First-principles data

## ScCo2Si2 (I4/mmm)
r²SCAN results
average vacancy-set energy: 2.35 eV

## ZrSiSb (P4/nmm)
r²SCAN results
average vacancy-set energy: 2.49 eV

## FeB-type YCu (Pnma)
r²SCAN results
average vacancy-set energy: 1.60 eV

## SrLaCuZnSi2 (P3m1)
r²SCAN results
average vacancy-set energy: 1.91 eV

## DyPt3Si2 (C2/m)
r²SCAN results
average vacancy-set energy: 1.01 eV

## Re3CoSi4 (R3)
r²SCAN results
average vacancy-set energy: 1.25 eV

## YPt5Al (P4/mmm)
r²SCAN results
average vacancy-set energy: 1.13 eV

## Ca4AgZn3 (Pmm2)
r²SCAN results
average vacancy-set energy: 1.10 eV

## L21 Co2TaGa
r²SCAN results
average vacancy-set energy: 1.70 eV

## Ti2V3Tc4 (P-3m1)
r²SCAN results
average vacancy-set energy: 3.15 eV

## Hf2CuAl3 (P63/mmc)
r²SCAN results
average vacancy-set energy: 2.15 eV

## TiV2Tc2 (P4/mmm)
r²SCAN results
average vacancy-set energy: 2.95 eV